CsPSSe2 (Immm) by DFT-PBEsol → average volume per atom 32 Å³ per atom
trilithium niobate (Li3NbO4) (Pmn2_1), neutral O self-interstitial, 32-atom host supercell, chemical potentials taken from the elemental phases by SevenNet-l3i5 (machine-learned potential) → formation enthalpy 1.3 eV
intermetallic TiTaPt2Al4 (Pmm2), neutral Ti vacancy, 32-atom host supercell, chemical potentials taken from the elemental phases by vdW-DF2 (remark: doubtful: it includes the strain energy of another functional's geometry) → formation enthalpy 0.0 eV
NaCl-type mercury(II) telluride by PET-MAD-S 1.6 (machine-learned potential) → polycrystalline longitudinal sound velocity 2.837 km/s, aggregate shear-wave velocity VS 1.403 km/s, Debye temperature (elastic) 153.7 K [measured: HgTe (F-43m): longitudinal speed of sound 2.76 km/s (298 K); HgTe (sphalerite, F-43m): Debye temperature 141 K]
YRh3Sn2 (P6mm), neutral Rh-on-Sn antisite, 36-atom cell, from the pure elements by DFT-PBEsol → formation enthalpy 2.3 eV
Cd2STe (Pmn21), (100) surface, 13.1 Å film by DFT-HSE06 → mean NN distance 2.586 Å, slab thickness d between the centres of the outermost atoms 11.83 Å, min. internuclear distance 2.472 Å
SnPt7Al4 (Cm), far pair by HISS (remark: doubtful: it includes the strain energy of another functional's geometry) → pair interaction energy E_int (negative values indicate attraction) 1.410 eV
NaMnSi2O6 (C2/c), neutral O vacancy (site 1 of 3), 40-atom cell, from the pure elements by DFT-PBEsol → formation enthalpy 5.1 eV
intermetallic MgZr3Co2(110) (P4/mmm), 4.3 Å thick film by DFT-r2SCAN → workfunction 3.6 eV
S2SeSn6Te3(010) (C2/m), 6.4 Å thick film by DFT-PBEsol → specific surface energy 0.5 J m⁻²
rubidium sodium copper arsenide (RbNaCuAs) (P2_1/m), neutral Cu-on-As antisite, 32-atom host supercell, chemical potentials taken from the elemental phases by AM05 → formation enthalpy 3.7 eV
BiInSb2Se6 (Cm), sheet, 2 layers by DFT (LDA) → average electron effective mass 0.14 m0
BiI2O2Y, substitutional Se on the I site (next to 1 Bi, 4 I, 4 O and 4 Y) in a sheet, site fraction 1/8 by MACE-MPA-0 (machine-learned potential) → substitution energy E_sub 0.7 eV
SSeTlY(11-20) (P6_3mc), 6.0 Å thick film by TM (remark: doubtful: it includes the strain energy of another functional's geometry) → specific surface energy 0.8 J m⁻²
intermetallic La2Pt2Au (P4/mbm) by DFT-HSE06 (remark: doubtful) → DOS within ~0.2 eV of EF 0.445 states/eV per atom
beryllium zinc selenide (BeZnSe2) (Pmc2_1), (010) face, 13.2 Å thick film by DFT-HSE06 → specific surface energy 0.4 J m⁻²
Sr2Rh5Sb4 (Fmmm), Ge substituting for Sb, 1 in 12 by r²SCAN+SOC (remark: doubtful: it includes the strain energy of another functional's geometry) → substitution energy E_sub -0.5 eV
GeO8SiSr4 (Pc) by rigid-ion Morse (force field) → shear modulus (VRH average) 33.61 GPa, Hill-averaged Young's modulus 87.07 GPa, highest phonon frequency at q = 0 for the cell used in the calculation 887.4 cm-1, ΔE_mix vs. P21/c Sr2SiO4 and P21/c Sr2GeO4 2.901 meV per atom, Poisson's ratio (Voigt–Reuss–Hill average) 0.295, polycrystalline longitudinal sound velocity 5.044 km/s
ordered MgS0.2Se0.8 (Immm), substitutional Sb on the S site, site fraction 1/7 by DFT-HSE06 → calculated largest eigenvalue gap in the neighborhood of the Fermi level 1.066 eV, calculated HOMO-LUMO gap 0.932 eV, total spin magnetic moment of the cell 1 Bohr magnetons, largest on-site spin moment 0.367 Bohr magnetons
copper cadmium indium sulfide (CuCd2InS4) (I-42m), (100) face, 5.6 Å thick film by DFT-PBEsol → electron affinity χ 3.9 eV
zirconium copper germanide (ZrCuGe2) (P4/nmm), substitutional Si on the Ge site (4-fold site), site fraction 1/16 by SevenNet-l3i5 (machine-learned potential) → substitution energy E_sub 0.0 eV
As2Ga3InP2 (Pmm2), neutral P vacancy (next to 2 Ga and 2 In), simulation box of 32 atoms by PBEsol+D3 (remark: doubtful) → total spin magnetic moment of the cell 0.369 Bohr magnetons, largest on-site spin moment 0.028 Bohr magnetons
NbCoGe (Pnma) by DFT-PBEsol → average volume per atom 14 Å³ per atom
intermetallic SrPt4In (F-43m), substitutional Tl on the In site, site fraction 1/4 by DFT-r2SCAN → substitution energy E_sub 0.3 eV
GePd5RuSi2(110) (Amm2), 3.5 Å thick film by DFT-r2SCAN → DOS within ~0.2 eV of EF 0.422 states/eV per atom
intermetallic LaAu2ZnAl2 (C2/m), substitutional Cd on the Au site, site fraction 1/8 by DFT-r2SCAN → DOS within ~0.4 eV of EF 0.422 states/eV per atom
intermetallic Y3Au5(10-10) (P-62m), 18.9 Å thick film by DFT-HSE06 → workfunction 3.4 eV
Cs2CaCd2S4 (C2/m), (010) surface, 4.2 Å film by DFT-HSE06 → ionization energy 5.0 eV
scandium gallium aluminum nitride (Sc3Ga3Al2N8) (P-4), neutral N vacancy (next to 1 Al, 2 Ga and 1 Sc), simulation box of 32 atoms by DFT-r2SCAN (remark: doubtful) → calculated largest eigenvalue gap in the neighborhood of the Fermi level 1.118 eV
calcium platinum copper silicide (Ca2Pt4CuSi3) (P-4m2), neutral Ca-on-Si antisite (4-fold site), simulation box of 30 atoms by r²SCAN+SOC → DOS within ~0.4 eV of EF 0.422 states/eV per atom
Ti5Mn4Cu (P4/mmm) by DFT-PBEsol → net spin moment 0.1 μB/atom
intermetallic Pd4Pt2AlIn (I4/mmm) by DFT-r2SCAN → DOS within ~0.4 eV of EF 0.717 states/eV per atom, shear modulus (VRH average) 57.81 GPa, Hill-averaged Young's modulus 157.5 GPa, ΔE_mix vs. Fm-3m Pd6AlIn and Fm-3m Pt6AlIn -4.019 meV per atom, Poisson's ratio (Voigt–Reuss–Hill average) 0.362, polycrystalline longitudinal sound velocity 4.546 km/s